Q: What does r²SCAN+rVV10 give for a shorted FeCAP made of (001)-oriented Pca21 Hf0.5Zr0.5O2 and Mo(110) electrodes (8 cation planes thick, ordered alloy, bcc Mo strained to fit the film, abrupt single-domain model, polarization counted from cubic fluorite, with 1/2 O removed for each outermost cation at its top interface, polarized away from the top interface, planes counted from the interface that the polarization points away from) (remark: not checked against measurements)?
A: The cation–anion polar displacement along the film normal in cation plane 2 is 0.28 Å, the cation–anion polar displacement along the film normal in cation plane 3 is 0.29 Å, the cation–anion polar displacement along the film normal in cation plane 4 is 0.29 Å, the cation–anion polar displacement along the film normal in cation plane 5 is 0.29 Å, the cation–anion polar displacement along the film normal in cation plane 6 is 0.30 Å and the cation–anion polar displacement along the film normal in cation plane 7 is 0.29 Å.

Q: What does r²SCAN+rVV10 give for a shorted capacitor of polar (Pca21) Hf0.5Zr0.5O2 (001) between Zr(0001) electrodes (8 cation planes thick, ordered alloy, hcp Zr strained to fit the film, abrupt single-domain model, polarization counted from cubic fluorite, planes counted from the interface that the polarization points away from) (remark: not checked against measurements; the electrode is strained by up to 6.6%; an electrode reconstructed)?
A: The cation–anion polar displacement along the film normal in cation plane 2 is 0.32 Å, the cation–anion polar displacement along the film normal in cation plane 3 is 0.32 Å, the cation–anion polar displacement along the film normal in cation plane 4 is 0.32 Å, the cation–anion polar displacement along the film normal in cation plane 5 is 0.32 Å, the cation–anion polar displacement along the film normal in cation plane 6 is 0.32 Å and the cation–anion polar displacement along the film normal in cation plane 7 is 0.33 Å.

Task: estimate the r²SCAN+rVV10 result for (001)-oriented polar orthorhombic Hf0.5Zr0.5O2 (space group Pca2_1) between short-circuited titanium-terminated TiN(111) electrodes (8 cation planes thick, ordered alloy, rock-salt TiN strained to fit the film, abrupt single-domain model, polarization counted from cubic fluorite, planes counted from the interface that the polarization points away from) (remark: not checked against measurements; the film became distorted at an interface).
Answer: cation–anion polar displacement along the film normal in cation plane 2 0.25 Å, cation–anion polar displacement along the film normal in cation plane 3 0.26 Å, cation–anion polar displacement along the film normal in cation plane 4 0.26 Å, cation–anion polar displacement along the film normal in cation plane 5 0.26 Å, cation–anion polar displacement along the film normal in cation plane 6 0.26 Å and cation–anion polar displacement along the film normal in cation plane 7 0.18 Å

Q: What does r²SCAN+rVV10 give for (001)-oriented polar orthorhombic ZrO2 (space group Pca2_1) between short-circuited nitrogen-terminated VN(111) electrodes (abrupt-interface monodomain model, film of 8 cation planes numbered in the direction P points, VN (rock salt) epitaxially strained to the film, P vs. cubic fluorite) (remark: not checked against measurements; the electrode is strained by up to 5.0%; an electrode reconstructed)?
A: The cation–anion polar displacement along the film normal in cation plane 2 is 0.31 Å, the cation–anion polar displacement along the film normal in cation plane 3 is 0.33 Å, the cation–anion polar displacement along the film normal in cation plane 4 is 0.33 Å, the cation–anion polar displacement along the film normal in cation plane 5 is 0.34 Å, the cation–anion polar displacement along the film normal in cation plane 6 is 0.35 Å and the cation–anion polar displacement along the film normal in cation plane 7 is 0.35 Å.

Q: What does r²SCAN+rVV10 give for a shorted FeCAP made of (001)-oriented Pca21 ZrO2 and Ag(111) electrodes (8 cation planes thick, fcc Ag strained to fit the film, abrupt single-domain model, polarization counted from cubic fluorite, planes counted from the interface that the polarization points away from) (remark: not checked against measurements; the electrode is strained by up to 5.3%)?
A: The cation–anion polar displacement along the film normal in cation plane 2 is 0.37 Å, the cation–anion polar displacement along the film normal in cation plane 3 is 0.28 Å, the cation–anion polar displacement along the film normal in cation plane 4 is 0.29 Å, the cation–anion polar displacement along the film normal in cation plane 5 is 0.30 Å, the cation–anion polar displacement along the film normal in cation plane 6 is 0.31 Å and the cation–anion polar displacement along the film normal in cation plane 7 is 0.34 Å.

Q: What does r²SCAN+rVV10 give for a shorted capacitor of polar (Pca21) Hf0.5Zr0.5O2 (001) between Si-ended CoSi2(001) electrodes (8 cation planes thick, ordered alloy, fluorite-type CoSi2 strained to fit the film, abrupt single-domain model, polarization counted from cubic fluorite, with 1 O removed for each outermost cation at its top interface, polarized toward the top interface, planes counted from the interface that the polarization points away from) (remark: not checked against measurements; the electrode is strained by up to 5.1%)?
A: The cation–anion polar displacement along the film normal in cation plane 2 is 0.24 Å, the cation–anion polar displacement along the film normal in cation plane 3 is 0.25 Å, the cation–anion polar displacement along the film normal in cation plane 4 is 0.24 Å, the cation–anion polar displacement along the film normal in cation plane 5 is 0.24 Å, the cation–anion polar displacement along the film normal in cation plane 6 is 0.24 Å and the cation–anion polar displacement along the film normal in cation plane 7 is 0.22 Å.

Task: estimate the r²SCAN+rVV10 result for a shorted FeCAP made of (001)-oriented Pca21 Hf0.5Zr0.5O2 and Rh(110) electrodes (8 cation planes thick, ordered alloy, fcc Rh strained to fit the film, abrupt single-domain model, polarization counted from cubic fluorite, polarized from bottom to top, with one O moved from the film's outermost layer into the electrode at the top interface, one per 79 Å², neutral cell, planes counted from the interface that the polarization points away from) (remark: not checked against measurements).
Answer: cation–anion polar displacement along the film normal in cation plane 2 0.28 Å, cation–anion polar displacement along the film normal in cation plane 3 0.29 Å, cation–anion polar displacement along the film normal in cation plane 4 0.29 Å, cation–anion polar displacement along the film normal in cation plane 5 0.29 Å, cation–anion polar displacement along the film normal in cation plane 6 0.29 Å and cation–anion polar displacement along the film normal in cation plane 7 0.31 Å

Q: What does r²SCAN+rVV10 give for (001)-oriented polar orthorhombic HfO2 (space group Pca2_1) between short-circuited oxygen-terminated IrO2(100) electrodes (8 cation planes thick, rutile IrO2 strained to fit the film, abrupt single-domain model, polarization counted from cubic fluorite, planes counted from the interface that the polarization points away from) (remark: not checked against measurements; the electrode is strained by up to 5.1%; the film became distorted at an interface)?
A: The cation–anion polar displacement along the film normal in cation plane 2 is 0.12 Å, the cation–anion polar displacement along the film normal in cation plane 3 is 0.19 Å, the cation–anion polar displacement along the film normal in cation plane 4 is 0.20 Å, the cation–anion polar displacement along the film normal in cation plane 5 is 0.20 Å, the cation–anion polar displacement along the film normal in cation plane 6 is 0.19 Å and the cation–anion polar displacement along the film normal in cation plane 7 is 0.18 Å.

Task: estimate the r²SCAN+rVV10 result for a shorted FeCAP made of (001)-oriented Pca21 Hf0.5Zr0.5O2 and W(110) electrodes (8 cation planes thick, ordered alloy, bcc W strained to fit the film, abrupt single-domain model, polarization counted from cubic fluorite, with 1/2 O removed for each outermost cation at its top interface, polarized away from the top interface, planes counted from the interface that the polarization points away from) (remark: not checked against measurements).
Answer: cation–anion polar displacement along the film normal in cation plane 2 0.29 Å, cation–anion polar displacement along the film normal in cation plane 3 0.31 Å, cation–anion polar displacement along the film normal in cation plane 4 0.31 Å, cation–anion polar displacement along the film normal in cation plane 5 0.31 Å, cation–anion polar displacement along the film normal in cation plane 6 0.32 Å and cation–anion polar displacement along the film normal in cation plane 7 0.32 Å

Task: estimate the r²SCAN+rVV10 result for a shorted MFM stack of IrAl(110)/o-ZrO2(001) (Pca21)/IrAl(110) (t = 8 cation planes, IrAl (CsCl type) strained to film, abrupt, single-domain, P relative to Fm-3m fluorite, planes numbered along +P) (remark: not checked against measurements).
Answer: cation–anion polar displacement along the film normal in cation plane 2 0.29 Å, cation–anion polar displacement along the film normal in cation plane 3 0.30 Å, cation–anion polar displacement along the film normal in cation plane 4 0.31 Å, cation–anion polar displacement along the film normal in cation plane 5 0.31 Å, cation–anion polar displacement along the film normal in cation plane 6 0.32 Å and cation–anion polar displacement along the film normal in cation plane 7 0.33 Å

Task: estimate the r²SCAN+rVV10 result for a shorted FeCAP made of (001)-oriented Pca21 Hf0.5Zr0.5O2 and Re(0001) electrodes (8 cation planes thick, ordered alloy, hcp Re strained to fit the film, abrupt single-domain model, polarization counted from cubic fluorite, planes counted from the interface that the polarization points away from) (remark: not checked against measurements; the electrode is strained by up to 5.5%).
Answer: cation–anion polar displacement along the film normal in cation plane 2 0.30 Å, cation–anion polar displacement along the film normal in cation plane 3 0.32 Å, cation–anion polar displacement along the film normal in cation plane 4 0.32 Å, cation–anion polar displacement along the film normal in cation plane 5 0.33 Å, cation–anion polar displacement along the film normal in cation plane 6 0.33 Å and cation–anion polar displacement along the film normal in cation plane 7 0.33 Å

Q: What does r²SCAN+rVV10 give for a shorted FeCAP made of (001)-oriented Pca21 ZrO2 and V(110) electrodes (8 cation planes thick, bcc V strained to fit the film, abrupt single-domain model, polarization counted from cubic fluorite, planes counted from the interface that the polarization points away from) (remark: not checked against measurements)?
A: The cation–anion polar displacement along the film normal in cation plane 2 is 0.25 Å, the cation–anion polar displacement along the film normal in cation plane 3 is 0.26 Å, the cation–anion polar displacement along the film normal in cation plane 4 is 0.26 Å, the cation–anion polar displacement along the film normal in cation plane 5 is 0.26 Å, the cation–anion polar displacement along the film normal in cation plane 6 is 0.25 Å and the cation–anion polar displacement along the film normal in cation plane 7 is 0.24 Å.

Q: What does r²SCAN+rVV10 give for (001)-oriented polar orthorhombic HfO2 (space group Pca2_1) between short-circuited oxygen-terminated RuO2(100) electrodes (8 cation planes thick, rutile RuO2 strained to fit the film, abrupt single-domain model, polarization counted from cubic fluorite, planes counted from the interface that the polarization points away from) (remark: not checked against measurements; an electrode reconstructed)?
A: The cation–anion polar displacement along the film normal in cation plane 2 is 0.14 Å, the cation–anion polar displacement along the film normal in cation plane 3 is 0.21 Å, the cation–anion polar displacement along the film normal in cation plane 4 is 0.21 Å, the cation–anion polar displacement along the film normal in cation plane 5 is 0.21 Å, the cation–anion polar displacement along the film normal in cation plane 6 is 0.21 Å and the cation–anion polar displacement along the film normal in cation plane 7 is 0.20 Å.

Task: estimate the r²SCAN+rVV10 result for (001)-oriented polar orthorhombic HfO2 (space group Pca2_1) between short-circuited niobium-terminated NbN(111) electrodes (abrupt-interface monodomain model, film of 8 cation planes numbered in the direction P points, NbN (rock salt) epitaxially strained to the film, P vs. cubic fluorite) (remark: not checked against measurements).
Answer: cation–anion polar displacement along the film normal in cation plane 2 0.30 Å, cation–anion polar displacement along the film normal in cation plane 3 0.31 Å, cation–anion polar displacement along the film normal in cation plane 4 0.32 Å, cation–anion polar displacement along the film normal in cation plane 5 0.32 Å, cation–anion polar displacement along the film normal in cation plane 6 0.32 Å and cation–anion polar displacement along the film normal in cation plane 7 0.32 Å

Q: What does r²SCAN+rVV10 give for a shorted capacitor of polar (Pca21) Hf0.5Zr0.5O2 (111) between Ru(0001) electrodes (6 cation planes thick, ordered alloy, hcp Ru strained to fit the film, abrupt single-domain model, polarization counted from cubic fluorite, with 1 O removed for each outermost cation at its top interface, polarized away from the top interface, planes counted from the interface that the polarization points away from) (remark: not checked against measurements)?
A: The cation–anion polar displacement along the film normal in cation plane 2 is 0.20 Å, the cation–anion polar displacement along the film normal in cation plane 3 is 0.19 Å, the cation–anion polar displacement along the film normal in cation plane 4 is 0.20 Å, the cation–anion polar displacement along the film normal in cation plane 5 is 0.19 Å and the cation–anion polar displacement along the film normal in cation plane 6 is 0.24 Å.

Q: What does r²SCAN+rVV10 give for (001)-oriented polar orthorhombic ZrO2 (space group Pca2_1) between short-circuited tungsten-terminated WN(0001) electrodes (t = 8 cation planes, WN (NiAs type) strained to film, abrupt, single-domain, P relative to Fm-3m fluorite, planes numbered along +P) (remark: not checked against measurements; the electrode is strained by up to 6.8%)?
A: The cation–anion polar displacement along the film normal in cation plane 2 is 0.26 Å, the cation–anion polar displacement along the film normal in cation plane 3 is 0.29 Å, the cation–anion polar displacement along the film normal in cation plane 4 is 0.29 Å, the cation–anion polar displacement along the film normal in cation plane 5 is 0.30 Å, the cation–anion polar displacement along the film normal in cation plane 6 is 0.30 Å and the cation–anion polar displacement along the film normal in cation plane 7 is 0.30 Å.